First-principles data

Q: What does HSE06+D3(BJ) give for Sc$_{3}$BiSe$_{4}$Cl$_{4}$ (Cm)?
A: The directional harmonic mean hole mass ⟨1/m$_{h}$*⟩⁻¹ is 1.990 m_e and the BiSeCl–ScSeCl mixing energy (P63mc endmembers as reference) is -1.682 meV/atom.

Q: What does mTASK give for lutetium orthotantalate (I4$_{1}$/a)?
A: The directional harmonic mean hole mass ⟨1/m$_{h}$*⟩⁻¹ is 2.138 m_e.

Task: estimate the revTPSS result for Na$_{2}$ScSbS$_{4}$ (P2/m) (remark: doubtful).
Answer: directional harmonic mean hole mass ⟨1/m$_{h}$*⟩⁻¹ 0.412 m_e

Q: What does optB88-vdW give for ScInSb$_{2}$S$_{6}$ (R3m)?
A: The directional harmonic mean hole mass ⟨1/m$_{h}$*⟩⁻¹ is 0.631 m_e.

Task: estimate the PBEsol+U result for MgCd2HgSe4 (Pmm2) (remark: doubtful).
Answer: directional harmonic mean hole mass ⟨1/m$_{h}$*⟩⁻¹ 0.157 m_e

Task: estimate the r2SCAN result for CdZn6Te7 (R3m).
Answer: directional harmonic mean hole mass ⟨1/m$_{h}$*⟩⁻¹ 0.341 m_e

Q: What does r2SCAN give for ScSi2NbO8 (I-4m2)?
A: The directional harmonic mean hole mass ⟨1/m$_{h}$*⟩⁻¹ is 2.442 m_e, the shear modulus (VRH average) is 113.5 GPa, the E$_{Hill}$ is 292.8 GPa, the elastic stiffness constant C$_{11}$ is 423.2 GPa and the elastic stiffness constant C$_{12}$ is 77.16 GPa.

Q: What does WC give for Sc$_{2}$SbAsSe$_{6}$ (Pm)?
A: The directional harmonic mean hole mass ⟨1/m$_{h}$*⟩⁻¹ is 0.434 m_e and the ScAsSe$_{3}$–ScSbSe$_{3}$ mixing energy (P21/m endmembers as reference) is 3.281 meV/atom.

Task: estimate the PBEsol result for AgTlSnClF$_{5}$ (P1) (remark: doubtful).
Answer: directional harmonic mean hole mass ⟨1/m$_{h}$*⟩⁻¹ 8.454 m_e

Task: estimate the PBEsol result for BaCd$_{2}$S$_{3}$ (Immm).
Answer: directional harmonic mean hole mass ⟨1/m$_{h}$*⟩⁻¹ 0.544 m_e

Q: What does r2SCAN+D3(BJ) give for HfGeO4 (Pmn21)?
A: The directional harmonic mean hole mass ⟨1/m$_{h}$*⟩⁻¹ is 1.796 m_e.

Task: estimate the AM05 result for B$_{7}$N$_{4}$P$_{3}$ (I-4m2).
Answer: directional harmonic mean hole mass ⟨1/m$_{h}$*⟩⁻¹ 0.325 m_e